Calculated properties

crystal, space group, theory, intrinsic Seebeck coefficient at 900 K with DOS scattering [μV K⁻¹]
Ag3AsS3, R3c, HSE06 with spin–orbit coupling, 684